Simulation summary

CaY5N6 (C2/m) by r2SCAN meta-GGA → 400–700 nm absorption cross section per volume of a sphere in water in the small-particle limit 13 μm²/μm³, 700–1350 nm absorption cross section per volume of a sphere in water in the small-particle limit 16 μm²/μm³
YPd2In3 (Immm) by r2SCAN meta-GGA → 400–700 nm absorption cross section per volume of a sphere in water in the small-particle limit 17 μm²/μm³, 700–1350 nm absorption cross section per volume of a sphere in water in the small-particle limit 4.6 μm²/μm³
ZnMn3 (P4/mmm, tetragonal) by r2SCAN meta-GGA → 400–700 nm absorption cross section per volume of a sphere in water in the small-particle limit 19 μm²/μm³, 700–1350 nm absorption cross section per volume of a sphere in water in the small-particle limit 7.9 μm²/μm³
Zr4AgSe8 (R-3m, rhombohedral) by r²SCAN+rVV10 → 400–700 nm absorption cross section per volume of a sphere in water in the small-particle limit 14 μm²/μm³, 700–1350 nm absorption cross section per volume of a sphere in water in the small-particle limit 1.2 μm²/μm³
Sr4Ag3Zn (Pmm2) by r2SCAN meta-GGA → 400–700 nm absorption cross section per volume of a sphere in water in the small-particle limit 43 μm²/μm³, 700–1350 nm absorption cross section per volume of a sphere in water in the small-particle limit 6.2 μm²/μm³
Rh5PtZn6 (Cmmm) by r2SCAN meta-GGA → 400–700 nm absorption cross section per volume of a sphere in water in the small-particle limit 19 μm²/μm³, 700–1350 nm absorption cross section per volume of a sphere in water in the small-particle limit 7.3 μm²/μm³
NiMg3Y (P21/m, monoclinic) by r2SCAN meta-GGA → 400–700 nm absorption cross section per volume of a sphere in water in the small-particle limit 17 μm²/μm³, 700–1350 nm absorption cross section per volume of a sphere in water in the small-particle limit 4.4 μm²/μm³
PtPd5Y4 (C2/m, monoclinic) by r2SCAN meta-GGA → 400–700 nm absorption cross section per volume of a sphere in water in the small-particle limit 19 μm²/μm³, 700–1350 nm absorption cross section per volume of a sphere in water in the small-particle limit 6.1 μm²/μm³